First-principles data

Formula & Space group & Functional & Remark & Result \\
\hline
trigonal LiZnBiF6 & P3, trigonal & r2SCAN+D3(BJ)+SOC & - & directional harmonic mean hole mass ⟨1/mh*⟩⁻¹ 2.673 m0 \\
monoclinic Cs4H4S2TeSe & Cm, monoclinic & HLE17 & doubtful & directional harmonic mean hole mass ⟨1/mh*⟩⁻¹ 1.594 m0 \\
BaSr3H4As4 & Imm2 & r2SCAN & - & directional harmonic mean hole mass ⟨1/mh*⟩⁻¹ 0.550 m0 \\
trigonal Cd2Be2STe3 & P3m1, trigonal & AM05 & - & directional harmonic mean hole mass ⟨1/mh*⟩⁻¹ 0.267 m0 \\
rhombohedral KAuF6 & R-3, rhombohedral & BEEF-vdW & - & directional harmonic mean hole mass ⟨1/mh*⟩⁻¹ 4.322 m0; VRH shear modulus G 9.58 GPa; aggregate Young's modulus Y (VRH) 24.78 GPa; elastic constant C11 35.40 GPa; elastic constant C12 13.94 GPa \\
tetragonal Ba4PTe2I & I4/mmm, tetragonal & PBEsol & - & directional harmonic mean hole mass ⟨1/mh*⟩⁻¹ 0.538 m0; VRH shear modulus G 16.57 GPa; aggregate Young's modulus Y (VRH) 42.09 GPa; elastic constant C11 76.32 GPa; elastic constant C12 8.91 GPa \\
rhombohedral Mg2CdZnO4 & R3m, rhombohedral & PBEsol & - & directional harmonic mean hole mass ⟨1/mh*⟩⁻¹ 1.117 m0; VRH shear modulus G 77.14 GPa; aggregate Young's modulus Y (VRH) 199.3 GPa; elastic constant C11 266.1 GPa; elastic constant C12 105.2 GPa \\
tetragonal Mg4ZnS5 & I-4m2, tetragonal & PBEsol & - & directional harmonic mean hole mass ⟨1/mh*⟩⁻¹ 0.733 m0; VRH shear modulus G 20.35 GPa; aggregate Young's modulus Y (VRH) 54.98 GPa; elastic constant C11 96.82 GPa; elastic constant C12 32.73 GPa \\
tetragonal LiKSSe4 & I-4, tetragonal & PBEsol & doubtful & directional harmonic mean hole mass ⟨1/mh*⟩⁻¹ 1.088 m0 \\
tetragonal LiCaP & P4/nmm, tetragonal & PBEsol & doubtful & directional harmonic mean hole mass ⟨1/mh*⟩⁻¹ 0.396 m0 \\
trigonal BeCd2Se3 & P3m1, trigonal & GLLB-SC & - & directional harmonic mean hole mass ⟨1/mh*⟩⁻¹ 0.367 m0 \\
monoclinic Rb3NaAuICl2 & Pm, monoclinic & r2SCAN+D3(BJ)-ATM & - & directional harmonic mean hole mass ⟨1/mh*⟩⁻¹ 2.215 m0 \\
LiBiTi2O6 & P4mm & r2SCAN & - & directional harmonic mean hole mass ⟨1/mh*⟩⁻¹ 0.576 m0 \\
tetragonal Au2AlBSe4 & I-4, tetragonal & r2SCAN+D4 & doubtful & directional harmonic mean hole mass ⟨1/mh*⟩⁻¹ 0.309 m0 \\
trigonal Cd2HgZnTe4 & P3m1, trigonal & PBEsol & doubtful: the gap is so narrow that the bands may be inverted & directional harmonic mean hole mass ⟨1/mh*⟩⁻¹ 0.070 m0 \\
monoclinic Zn2Cd2STe3 & C2, monoclinic & HSEsol+SOC & - & directional harmonic mean hole mass ⟨1/mh*⟩⁻¹ 0.223 m0; excess enthalpy over a mechanical mixture of I-42m Zn4STe3 and I-42m Cd4STe3 2.933 meV atom⁻¹ \\
monoclinic CsRbCu2BrCl3 & Cm, monoclinic & r2SCAN & doubtful & directional harmonic mean hole mass ⟨1/mh*⟩⁻¹ 4.293 m0 \\
orthorhombic K2Li4AsSb & Pmm2, orthorhombic & PBEsol & - & directional harmonic mean hole mass ⟨1/mh*⟩⁻¹ 0.346 m0; VRH shear modulus G 12.33 GPa; aggregate Young's modulus Y (VRH) 30.48 GPa; Voigt-Reuss-Hill Poisson ratio ν_VRH 0.236; longitudinal acoustic velocity (polycrystalline average) 3.757 km/s \\
monoclinic Mg2MnI6 & C2/m, monoclinic & HSE06 & doubtful & directional harmonic mean hole mass ⟨1/mh*⟩⁻¹ 0.759 m0 \\
Al3GaS4Se2 & Cm & vdW-DF3-opt1 & doubtful & directional harmonic mean hole mass ⟨1/mh*⟩⁻¹ 0.772 m0 \\
tetragonal Cs2GeCl5I & I4mm, tetragonal & PBEsol & - & directional harmonic mean hole mass ⟨1/mh*⟩⁻¹ 0.992 m0; VRH shear modulus G 6.10 GPa; aggregate Young's modulus Y (VRH) 15.41 GPa; elastic constant C11 21.14 GPa; elastic constant C12 5.92 GPa \\
MgZn3Ge2O8 & R-3m & PBEsol & - & directional harmonic mean hole mass ⟨1/mh*⟩⁻¹ 1.210 m0; VRH shear modulus G 75.57 GPa; aggregate Young's modulus Y (VRH) 199.1 GPa; highest Γ-point phonon frequency of the simulation cell 730.1 cm-1; excess enthalpy over a mechanical mixture of Fd-3m Mg2GeO4 and Fd-3m Zn2GeO4 -3.566 meV atom⁻¹; Voigt-Reuss-Hill Poisson ratio ν_VRH 0.318 \\
orthorhombic HfPb2GeO8 & Cmm2, orthorhombic & PBEsol & doubtful: the gap is so narrow that the bands may be inverted & directional harmonic mean hole mass ⟨1/mh*⟩⁻¹ 1.791 m0 \\
orthorhombic InPO4 & Cmmm, orthorhombic & PBEsol+D3(BJ) & - & directional harmonic mean hole mass ⟨1/mh*⟩⁻¹ 1.461 m0 \\
La2GaSbTe6 & Cm & rVV10 & - & directional harmonic mean hole mass ⟨1/mh*⟩⁻¹ 0.553 m0 \\
monoclinic Na2LiI3Br6 & C2/m, monoclinic & EV93 & - & directional harmonic mean hole mass ⟨1/mh*⟩⁻¹ 1.463 m0 \\
NaSbO2 & C2/c & r2SCAN+D3(BJ)-ATM & - & directional harmonic mean hole mass ⟨1/mh*⟩⁻¹ 0.971 m0 \\
rhombohedral Mg2Zn3SSe4 & R3m, rhombohedral & r2SCAN & - & directional harmonic mean hole mass ⟨1/mh*⟩⁻¹ 0.436 m0 \\
triclinic LiGaGeSeS3 & P1, triclinic & r2SCAN+D3(BJ)-ATM & doubtful & directional harmonic mean hole mass ⟨1/mh*⟩⁻¹ 0.712 m0 \\
Lu2B2O4SeS & Cm & AK13 & doubtful & directional harmonic mean hole mass ⟨1/mh*⟩⁻¹ 1.101 m0 \\
tetragonal MgCd2ZnTe4 & I-4, tetragonal & MS-B86bl & - & directional harmonic mean hole mass ⟨1/mh*⟩⁻¹ 0.256 m0 \\
orthorhombic AlAsO4 & Cmmm, orthorhombic & r2SCAN & - & directional harmonic mean hole mass ⟨1/mh*⟩⁻¹ 1.269 m0 \\